Simulation summary

According to ωB97X-D3(BJ), vapor-phase SiH₂ insertion into a bond of CrO₂Cl₂ producing CrO₂(SiH₂Cl)Cl (remark: a species has a lower, rearranged form) has a Hirshfeld charge on the Cr in the product of 0.59 e and a Hirshfeld charge on the Si in the product of 0.28 e.